Computed values

formula & system & functional & Wiberg index of the scissile In–As bond to the leaving group & IAO partial charge of the central In [e] & intrinsic atomic orbital (IAO) charge of the departing arsenic [e] \\
\hline
fourth transition state in the aqueous cleavage of the In-As bond of In(OH)2(H2O)-AsH2 (a cluster model of InAs) by HF2⁻ & 3 further explicit waters, etchant at 1 mol/L, a path on which the metal first binds the new group; at this point: In-As breaks & ωB97M-V/SMD//B3LYP-D4 & 0.08 & 1.64 & 0.13 \\